DFT results

Calculations on the vanadium–lead neutral-atom pair in isolation (lowest electronic state found, unrestricted calculation) with scalar-relativistic r2SCAN yield a ⟨S²⟩ value at R = 0.7 Å of 0.76, a ⟨S²⟩ value at R = 0.8 Å of 0.76, a ⟨S²⟩ value at R = 0.9 Å of 0.76, a ⟨S²⟩ value at R = 1 Å of 0.77, a ⟨S²⟩ value at R = 1.1 Å of 0.93 and a ⟨S²⟩ value at R = 1.2 Å of 1.12.
Calculations on the neon–arsenic neutral-atom pair in isolation (lowest electronic state found, unrestricted calculation) with scalar-relativistic r2SCAN yield a ⟨S²⟩ value at R = 0.15 Å of 0.75, a ⟨S²⟩ value at R = 0.2 Å of 0.75, a ⟨S²⟩ value at R = 0.25 Å of 0.76, a ⟨S²⟩ value at R = 0.3 Å of 0.75, a ⟨S²⟩ value at R = 0.35 Å of 0.75 and a ⟨S²⟩ value at R = 0.4 Å of 0.75.
Calculations on an isolated pair of neutral Co and Sb atoms (lowest electronic state found, spin-unrestricted) with scalar-relativistic r2SCAN yield a ⟨S²⟩ value at R = 1.3 Å of 2.17, a ⟨S²⟩ value at R = 1.4 Å of 2.01, a ⟨S²⟩ value at R = 1.5 Å of 0.00, a ⟨S²⟩ value at R = 1.6 Å of 2.09, a ⟨S²⟩ value at R = 1.8 Å of 2.24 and a ⟨S²⟩ value at R = 2 Å of 2.50.
Calculations on the boron–potassium neutral-atom pair in isolation (lowest electronic state found, unrestricted calculation) with scalar-relativistic r2SCAN yield a ⟨S²⟩ value at R = 0.7 Å of 2.01, a ⟨S²⟩ value at R = 0.8 Å of 2.01, a ⟨S²⟩ value at R = 0.9 Å of 2.01, a ⟨S²⟩ value at R = 1 Å of 2.02, a ⟨S²⟩ value at R = 1.1 Å of 2.02 and a ⟨S²⟩ value at R = 1.2 Å of 2.02.
Calculations on the germanium–krypton neutral-atom pair in isolation (lowest electronic state found, unrestricted calculation) with scalar-relativistic r2SCAN yield a ⟨S²⟩ value at R = 2 Å of 2.01, a ⟨S²⟩ value at R = 2.2 Å of 2.01, a ⟨S²⟩ value at R = 2.4 Å of 2.01, a ⟨S²⟩ value at R = 2.6 Å of 2.01 and a ⟨S²⟩ value at R = 2.8 Å of 2.01.
With scalar-relativistic r2SCAN, we obtain for an isolated pair of neutral Li and Tc atoms (lowest electronic state found, spin-unrestricted) a ⟨S²⟩ value at R = 0.8 Å of 2.02, a ⟨S²⟩ value at R = 0.9 Å of 2.03, a ⟨S²⟩ value at R = 1 Å of 2.04, a ⟨S²⟩ value at R = 1.1 Å of 2.06, a ⟨S²⟩ value at R = 1.2 Å of 2.10 and a ⟨S²⟩ value at R = 1.3 Å of 2.23.
With scalar-relativistic r2SCAN, we obtain for the molybdenum–tantalum neutral-atom pair in isolation (lowest electronic state found, unrestricted calculation) a ⟨S²⟩ value at R = 0.35 Å of 0.77, a ⟨S²⟩ value at R = 0.4 Å of 3.76, a ⟨S²⟩ value at R = 0.45 Å of 0.75, a ⟨S²⟩ value at R = 0.5 Å of 0.75, a ⟨S²⟩ value at R = 0.6 Å of 0.75 and a ⟨S²⟩ value at R = 0.7 Å of 0.75.
With scalar-relativistic r2SCAN, we obtain for the sulfur–niobium neutral-atom pair in isolation (lowest electronic state found, unrestricted calculation) a ⟨S²⟩ value at R = 0.5 Å of 0.75, a ⟨S²⟩ value at R = 0.6 Å of 0.75, a ⟨S²⟩ value at R = 0.7 Å of 0.75, a ⟨S²⟩ value at R = 0.8 Å of 0.76, a ⟨S²⟩ value at R = 0.9 Å of 0.75 and a ⟨S²⟩ value at R = 1 Å of 0.75.
Calculations on the palladium–gold neutral-atom pair in isolation (lowest electronic state found, unrestricted calculation) with scalar-relativistic r2SCAN yield a ⟨S²⟩ value at R = 0.4 Å of 3.76, a ⟨S²⟩ value at R = 0.45 Å of 1.75, a ⟨S²⟩ value at R = 0.5 Å of 1.13, a ⟨S²⟩ value at R = 0.6 Å of 0.76, a ⟨S²⟩ value at R = 0.7 Å of 0.76 and a ⟨S²⟩ value at R = 0.8 Å of 0.76.
Calculations on the ruthenium–xenon neutral-atom pair in isolation (lowest electronic state found, unrestricted calculation) with scalar-relativistic r2SCAN yield a ⟨S²⟩ value at R = 1.4 Å of 2.01, a ⟨S²⟩ value at R = 1.5 Å of 2.01, a ⟨S²⟩ value at R = 1.6 Å of 2.01, a ⟨S²⟩ value at R = 1.8 Å of 2.01, a ⟨S²⟩ value at R = 2 Å of 2.01 and a ⟨S²⟩ value at R = 2.2 Å of 2.01.
With scalar-relativistic r2SCAN, we obtain for an isolated pair of neutral N and Y atoms (lowest electronic state found, spin-unrestricted) a ⟨S²⟩ value at R = 0.45 Å of 2.01, a ⟨S²⟩ value at R = 0.5 Å of 2.00, a ⟨S²⟩ value at R = 0.6 Å of 2.00, a ⟨S²⟩ value at R = 0.7 Å of 2.00, a ⟨S²⟩ value at R = 0.8 Å of 2.00 and a ⟨S²⟩ value at R = 0.9 Å of 0.00.
With scalar-relativistic r2SCAN, we obtain for the molybdenum–cadmium neutral-atom pair in isolation (lowest electronic state found, unrestricted calculation) a ⟨S²⟩ value at R = 1.4 Å of 6.01, a ⟨S²⟩ value at R = 1.5 Å of 6.16, a ⟨S²⟩ value at R = 1.6 Å of 6.14, a ⟨S²⟩ value at R = 1.8 Å of 12.01, a ⟨S²⟩ value at R = 2 Å of 12.01 and a ⟨S²⟩ value at R = 2.2 Å of 12.01.
With scalar-relativistic r2SCAN, we obtain for the chromium–silver neutral-atom pair in isolation (lowest electronic state found, unrestricted calculation) a ⟨S²⟩ value at R = 1.2 Å of 3.76, a ⟨S²⟩ value at R = 1.3 Å of 8.77, a ⟨S²⟩ value at R = 1.4 Å of 8.77, a ⟨S²⟩ value at R = 1.5 Å of 8.77, a ⟨S²⟩ value at R = 1.6 Å of 8.78 and a ⟨S²⟩ value at R = 1.8 Å of 8.80.
With scalar-relativistic r2SCAN, we obtain for an isolated pair of neutral Nb and Hf atoms (lowest electronic state found, spin-unrestricted) a ⟨S²⟩ value at R = 1.4 Å of 0.75, a ⟨S²⟩ value at R = 1.5 Å of 0.75, a ⟨S²⟩ value at R = 1.6 Å of 0.76, a ⟨S²⟩ value at R = 1.8 Å of 1.76, a ⟨S²⟩ value at R = 2 Å of 3.80 and a ⟨S²⟩ value at R = 2.2 Å of 3.91.
With scalar-relativistic r2SCAN, we obtain for the calcium–palladium neutral-atom pair in isolation (lowest electronic state found, unrestricted calculation) a ⟨S²⟩ value at R = 1.2 Å of 0.00, a ⟨S²⟩ value at R = 1.3 Å of 0.00, a ⟨S²⟩ value at R = 1.4 Å of 0.00, a ⟨S²⟩ value at R = 1.5 Å of 0.00, a ⟨S²⟩ value at R = 1.6 Å of 0.00 and a ⟨S²⟩ value at R = 1.8 Å of 0.00.
Calculations on the neon–lutetium neutral-atom pair in isolation (lowest electronic state found, unrestricted calculation) with scalar-relativistic r2SCAN yield a ⟨S²⟩ value at R = 2 Å of 0.82, a ⟨S²⟩ value at R = 2.2 Å of 0.83, a ⟨S²⟩ value at R = 2.4 Å of 0.89, a ⟨S²⟩ value at R = 2.6 Å of 0.89, a ⟨S²⟩ value at R = 2.8 Å of 0.89 and a ⟨S²⟩ value at R = 3 Å of 0.89.
With scalar-relativistic r2SCAN, we obtain for the selenium–iridium neutral-atom pair in isolation (lowest electronic state found, unrestricted calculation) a ⟨S²⟩ value at R = 0.35 Å of 0.79, a ⟨S²⟩ value at R = 0.4 Å of 0.77, a ⟨S²⟩ value at R = 0.45 Å of 0.77, a ⟨S²⟩ value at R = 0.5 Å of 0.76, a ⟨S²⟩ value at R = 0.6 Å of 0.76 and a ⟨S²⟩ value at R = 0.7 Å of 0.76.
With scalar-relativistic r2SCAN, we obtain for an isolated pair of neutral Te and Hg atoms (lowest electronic state found, spin-unrestricted) a ⟨S²⟩ value at R = 2.6 Å of 2.01.
Calculations on the argon–germanium neutral-atom pair in isolation (lowest electronic state found, unrestricted calculation) with scalar-relativistic r2SCAN yield a ⟨S²⟩ value at R = 1.8 Å of 2.01, a ⟨S²⟩ value at R = 2 Å of 2.01, a ⟨S²⟩ value at R = 2.2 Å of 2.01, a ⟨S²⟩ value at R = 2.4 Å of 2.01, a ⟨S²⟩ value at R = 2.6 Å of 2.01 and a ⟨S²⟩ value at R = 2.8 Å of 2.01.
With scalar-relativistic r2SCAN, we obtain for the rubidium–tellurium neutral-atom pair in isolation (lowest electronic state found, unrestricted calculation) a ⟨S²⟩ value at R = 2.2 Å of 0.76, a ⟨S²⟩ value at R = 2.4 Å of 0.76 and a ⟨S²⟩ value at R = 2.6 Å of 0.76.
Calculations on the helium–hafnium neutral-atom pair in isolation (lowest electronic state found, unrestricted calculation) with scalar-relativistic r2SCAN yield a ⟨S²⟩ value at R = 2.4 Å of 2.12, a ⟨S²⟩ value at R = 2.6 Å of 2.13, a ⟨S²⟩ value at R = 2.8 Å of 2.13, a ⟨S²⟩ value at R = 3 Å of 2.02 and a ⟨S²⟩ value at R = 3.25 Å of 2.02.
With scalar-relativistic r2SCAN, we obtain for the oxygen–selenium neutral-atom pair in isolation (lowest electronic state found, unrestricted calculation) a ⟨S²⟩ value at R = 1 Å of 2.01, a ⟨S²⟩ value at R = 1.1 Å of 2.01, a ⟨S²⟩ value at R = 1.2 Å of 2.01, a ⟨S²⟩ value at R = 1.3 Å of 2.01, a ⟨S²⟩ value at R = 1.4 Å of 2.01 and a ⟨S²⟩ value at R = 1.5 Å of 2.01.
With scalar-relativistic r2SCAN, we obtain for the oxygen–krypton neutral-atom pair in isolation (lowest electronic state found, unrestricted calculation) a ⟨S²⟩ value at R = 1 Å of 0.00, a ⟨S²⟩ value at R = 1.1 Å of 0.00, a ⟨S²⟩ value at R = 1.2 Å of 0.00, a ⟨S²⟩ value at R = 1.3 Å of 0.00, a ⟨S²⟩ value at R = 1.4 Å of 0.00 and a ⟨S²⟩ value at R = 1.5 Å of 0.00.
With scalar-relativistic r2SCAN, we obtain for the sulfur–platinum neutral-atom pair in isolation (lowest electronic state found, unrestricted calculation) a ⟨S²⟩ value at R = 0.7 Å of 0.00, a ⟨S²⟩ value at R = 0.8 Å of 0.00, a ⟨S²⟩ value at R = 0.9 Å of 2.01, a ⟨S²⟩ value at R = 1 Å of 2.01, a ⟨S²⟩ value at R = 1.1 Å of 2.01 and a ⟨S²⟩ value at R = 1.2 Å of 2.01.
With scalar-relativistic r2SCAN, we obtain for an isolated pair of neutral H and P atoms (lowest electronic state found, spin-unrestricted) a ⟨S²⟩ value at R = 0.25 Å of 2.01, a ⟨S²⟩ value at R = 0.3 Å of 2.01, a ⟨S²⟩ value at R = 0.35 Å of 2.01, a ⟨S²⟩ value at R = 0.4 Å of 2.01, a ⟨S²⟩ value at R = 0.45 Å of 2.01 and a ⟨S²⟩ value at R = 0.5 Å of 2.01.
Calculations on the helium–antimony neutral-atom pair in isolation (lowest electronic state found, unrestricted calculation) with scalar-relativistic r2SCAN yield a ⟨S²⟩ value at R = 2.4 Å of 3.75, a ⟨S²⟩ value at R = 2.6 Å of 3.75, a ⟨S²⟩ value at R = 2.8 Å of 3.75, a ⟨S²⟩ value at R = 3 Å of 3.75 and a ⟨S²⟩ value at R = 3.25 Å of 3.75.
With scalar-relativistic r2SCAN, we obtain for the zinc–xenon neutral-atom pair in isolation (lowest electronic state found, unrestricted calculation) a ⟨S²⟩ value at R = 0.7 Å of 2.01, a ⟨S²⟩ value at R = 0.8 Å of 0.00, a ⟨S²⟩ value at R = 0.9 Å of 0.00, a ⟨S²⟩ value at R = 1 Å of 0.00, a ⟨S²⟩ value at R = 1.1 Å of 0.00 and a ⟨S²⟩ value at R = 1.2 Å of 0.00.
With scalar-relativistic r2SCAN, we obtain for the silicon–cobalt neutral-atom pair in isolation (lowest electronic state found, unrestricted calculation) a ⟨S²⟩ value at R = 1.1 Å of 0.75, a ⟨S²⟩ value at R = 1.2 Å of 0.76, a ⟨S²⟩ value at R = 1.3 Å of 0.76, a ⟨S²⟩ value at R = 1.4 Å of 0.76, a ⟨S²⟩ value at R = 1.5 Å of 0.79 and a ⟨S²⟩ value at R = 1.6 Å of 0.83.
With scalar-relativistic r2SCAN, we obtain for the zinc–palladium neutral-atom pair in isolation (lowest electronic state found, unrestricted calculation) a ⟨S²⟩ value at R = 0.3 Å of 1.00, a ⟨S²⟩ value at R = 0.35 Å of 2.01, a ⟨S²⟩ value at R = 0.4 Å of 2.01, a ⟨S²⟩ value at R = 0.45 Å of 2.07, a ⟨S²⟩ value at R = 0.5 Å of 0.00 and a ⟨S²⟩ value at R = 0.6 Å of 0.00.
Calculations on an isolated Sb⁰–Sb⁰ atom pair (lowest electronic state found, unrestricted calculation) with scalar-relativistic r2SCAN yield a ⟨S²⟩ value at R = 0.8 Å of 2.08, a ⟨S²⟩ value at R = 0.9 Å of 0.00, a ⟨S²⟩ value at R = 1 Å of 0.00, a ⟨S²⟩ value at R = 1.1 Å of 0.00, a ⟨S²⟩ value at R = 1.2 Å of 0.00 and a ⟨S²⟩ value at R = 1.3 Å of 0.00.
With scalar-relativistic r2SCAN, we obtain for the carbon–oxygen neutral-atom pair in isolation (lowest electronic state found, unrestricted calculation) a ⟨S²⟩ value at R = 0.25 Å of 2.00, a ⟨S²⟩ value at R = 0.3 Å of 2.00, a ⟨S²⟩ value at R = 0.35 Å of 0.22, a ⟨S²⟩ value at R = 0.4 Å of 0.39, a ⟨S²⟩ value at R = 0.45 Å of 0.00 and a ⟨S²⟩ value at R = 0.5 Å of 0.00.
With scalar-relativistic r2SCAN, we obtain for the phosphorus–argon neutral-atom pair in isolation (lowest electronic state found, unrestricted calculation) a ⟨S²⟩ value at R = 1 Å of 0.76, a ⟨S²⟩ value at R = 1.1 Å of 0.76, a ⟨S²⟩ value at R = 1.2 Å of 0.76, a ⟨S²⟩ value at R = 1.3 Å of 0.76, a ⟨S²⟩ value at R = 1.4 Å of 0.76 and a ⟨S²⟩ value at R = 1.5 Å of 0.76.